DFT results

Crystal	Space group	System	Theory	Remark	Result
rhombohedral Ir3 Sc4	R-3m	-	r2SCAN	-	electron-phonon resistivity at 300 K 24.2 μΩ cm
tetragonal Au3 Li1 Y4	P4/mmm	-	PBEsol	-	N(E) within ~0.2 eV of E_F 0.689 states/eV per atom; G_VRH 31.68 GPa; isotropic Young's modulus in the Voigt–Reuss–Hill (VRH) scheme 81.81 GPa; C11 111.3 GPa; C12 52.77 GPa; C13 44.51 GPa
Cd3ZnSe2Te2	R3m	-	PET-OMat-S (machine-learned potential)	-	formation energy per atom -0.53 eV per atom
rhombohedral Cs1 S2 Sc1	R-3m	-	PET-OMat-S (machine-learned potential)	-	G_VRH 27.15 GPa; isotropic Young's modulus in the Voigt–Reuss–Hill (VRH) scheme 68.18 GPa; C11 83.81 GPa; C12 27.10 GPa; C13 24.24 GPa; C33 100.2 GPa
perovskite lanthanum yttrium oxide	-	+1.2% biaxial strain in the (001) plane	r2SCAN+D3(BJ)-ATM	-	theoretical direct band gap 4.995 eV
orthorhombic Ba1 P4 Ru4 Sr1	Cmmm	-	HSE12+SOC	-	theoretical band gap 0.00 eV
PtAgCuAl	P42/mmc	-	PBEsol	-	N(E) within ~0.2 eV of E_F 0.395 states/eV per atom; G_VRH 45.22 GPa; isotropic Young's modulus in the Voigt–Reuss–Hill (VRH) scheme 124.7 GPa; C11 227.2 GPa; C12 120.0 GPa; C13 164.0 GPa
InAl3P4	Pmm2	-	HISS	without LO-TO splitting	highest optical phonon frequency at Γ 459 cm-1
RbMgAgTe2	I-4m2	+1% uniaxial strain along [001]	PBEsol	without LO-TO splitting	highest optical phonon frequency at Γ 254 cm-1
hexagonal chromium diphosphide	P-6m2	-	WC	-	lowest optical-branch frequency at the BZ center (negative for an imaginary mode) 299.9 cm-1
Zr2WS2Se4	P3m1	-	r2SCAN+rVV10	-	formation energy per atom -1.18 eV per atom
CaAg4P2	Cmmm	at 10 GPa	SOGGA	-	theoretical band gap 0.00 eV
orthorhombic In1 N4 Sc2 Y1	Cmmm	-	PET-OMAD-S (machine-learned potential)	without LO-TO splitting	highest optical phonon frequency at Γ 623 cm-1
orthorhombic Pd2 W1	Immm	-	HSEsol	-	N(E) within ~0.2 eV of E_F 0.399 states/eV per atom; avg. Fermi velocity v_F 6.737 10⁵ m/s; G_VRH 129.0 GPa; isotropic Young's modulus in the Voigt–Reuss–Hill (VRH) scheme 336.9 GPa; VRH Poisson's ratio 0.305; longitudinal sound velocity v_l (polycrystalline) 5.491 km s⁻¹
trigonal zinc hexafluorostannate	P312	-	LDA	doubtful	directional harmonic mean hole mass ⟨1/m_h*⟩⁻¹ 2.284 mₑ
rhombohedral Co4 Fe1	R-3m	on the lattice of IrCo4	LDA	-	N(E) within ~0.2 eV of E_F 1.244 states/eV per atom; spin polarization near the Fermi level -70.99 %; highest spin magnetic moment among all atomic sites 2.452 Bohr magnetons